According to r2SCAN+rVV10 on rescaled PBEsol geometries, the crystal surface cut parallel to the (1 1 -2 14) plane of Ru in P6<sub>3</sub>/mmc, #194 (unreconstructed, vicinal to (0001)) (remark: not checked against measurements) has an E<sub>surf</sub> of 3.53 J m-2.
At the r2SCAN+rVV10 level, a freestanding (010)-oriented HfO<sub>2</sub> thin film 6 cation layers thick, cut from the ferroelectric orthorhombic Pca2_1 phase (polar axis c, 2×1 cell, bare) (remark: not checked against measurements) shows an E<sub>surf</sub> (mean of both faces) of 2.19 J m-2, a relative energy with the bulk monoclinic (P21/c) phase set to zero of 643.4 meV per cation, a relative energy of the parent bulk polymorph, referenced to bulk monoclinic P21/c of 44.8 meV per cation and an absolute value of the vacuum-level discontinuity across the film of 0.03 eV.
According to r2SCAN on r2SCAN+rVV10 geometries, an unsupported monoclinic θ-Al<sub>2</sub>O<sub>3</sub>(100) film (C2/m, 4 cation layers) (indexed on a 11.8 × 2.9 × 5.6 Å cell, bare) (remark: not checked against measurements) has an E<sub>surf</sub> (mean of both faces) of 0.79 J m-2, an energy relative to the bulk α (corundum, R-3c) phase of 256.3 meV per cation, an energy of the crystal that it was cut from relative to the bulk α (corundum, R-3c) phase of 54.6 meV per cation and an absolute value of the vacuum-level discontinuity across the film of 0.00 eV.
At the r2SCAN+rVV10 on rescaled PBEsol geometries level, the crystal surface cut parallel to the (3 -1 1) plane of RuAl in Pm-3m, #221 (unreconstructed, vicinal to Al-ended (100), third lowest-energy edge termination in PBEsol at midway chemical potentials, whose least coordinated atom is Al with 7 neighbours, with 1 fewer Al atom per period than the crystal and its terraces would have) (remark: not checked against measurements; run without spin, though a magnetic state lies lower) shows an E<sub>surf</sub> (chemical potentials midway between the pure elements' limits) of 2.72 J m-2.
According to r2SCAN on r2SCAN+rVV10 geometries, a free-standing (100)-cut slab of CaF₂-type CeO<sub>2</sub> (Fm-3m) containing 7 cation planes (bare) (remark: not checked against measurements) has an E<sub>surf</sub> (mean of both faces) of 1.68 J m-2, an energy relative to the bulk cubic (fluorite, Fm-3m) phase of 440.7 meV per cation and an absolute value of the vacuum-level discontinuity across the film of 0.00 eV.
According to PBEsol on r2SCAN+rVV10 geometries, a freestanding (110)-oriented Hf<sub>0.5</sub>Zr<sub>0.5</sub>O<sub>2</sub> thin film 16 cation layers thick, cut from the ferroelectric orthorhombic Pca2_1 phase (polar axis c, Hf and Zr in alternate planes, bare) (remark: not checked against measurements) has an E<sub>surf</sub> (mean of both faces) of 1.59 J m-2, a relative energy with the bulk monoclinic (P21/c) phase set to zero of 284.7 meV per cation, a relative energy of the parent bulk polymorph, referenced to bulk monoclinic P21/c of 55.8 meV per cation and an absolute value of the vacuum-level discontinuity across the film of 0.01 eV.
At the r2SCAN+rVV10 level, an unsupported 4-cation-layer ZrO<sub>2</sub> (001) slab cleaved from the tetragonal P42/nmc phase (indexed on a 3.6 × 3.6 × 5.2 Å cell, bare) (remark: not checked against measurements) shows an E<sub>surf</sub> (mean of both faces) of 1.63 J m-2, a relative energy with the bulk monoclinic (P21/c) phase set to zero of 718.0 meV per cation, a relative energy of the parent bulk polymorph, referenced to bulk monoclinic P21/c of 60.9 meV per cation and an absolute value of the vacuum-level discontinuity across the film of 0.00 eV.
At the optB88-vdW//rev-vdW-DF2 level, the (10-12) surface of TaSi2 in P6422 (outer planes as cut: TaSi/Ta/TaSi/Si at depths of 0.0/0.5/0.9/1.3 Å) (remark: not checked against measurements) shows an E<sub>surf</sub> (at mid-range chemical potentials) of 2.83 J m-2.
At the LDA on rescaled PBEsol geometries level, the crystal surface cut parallel to the (1 1 -1) plane of WSi<sub>2</sub> (C11b structure, unreconstructed, vicinal to (110), third lowest-energy edge termination in PBEsol at midway chemical potentials, whose least coordinated atom is W with 5 neighbours, with 1 fewer Si atom per period than the crystal and its terraces would have) (remark: not checked against measurements) shows an E<sub>surf</sub> (chemical potentials midway between the pure elements' limits) of 3.33 J m-2.
At the rev-vdW-DF2 level, TiSi(201) in Pnma, #62 (outer planes as cut: Si/TiSi/Ti/Ti at depths of 0.0/0.6/1.2/1.3 Å, axes: 6.5 × 3.6 × 5.0 Å) (remark: not checked against measurements) shows an E<sub>surf</sub> of 2.56 J m-2.
According to r2SCAN+rVV10, a freestanding 6-cation-layer (-201) slab cleaved from bulk C2/m β-Ga<sub>2</sub>O<sub>3</sub> (indexed on a 12.2 × 3.0 × 5.8 Å cell, 2×1 cell, with 2 HF taken up on each face per 45 Å² cell) (remark: not checked against measurements) has an E<sub>surf</sub> (mean of both faces, relative to the crystal and free HF at 0 K) of -0.06 J m-2, an energy relative to the bulk β (C2/m) phase and free HF at 0 K of -14.6 meV per cation and an E<sub>ads</sub> per HF on the clean slab (negative if exothermic) of -1.894 eV.
At the DFT-PBEsol level, the crystal surface cut parallel to the (5 5 -2) plane of Mo in Im-3m, #229 (unreconstructed, vicinal to (110)) (remark: not checked against measurements) shows an E<sub>surf</sub> of 3.37 J m-2.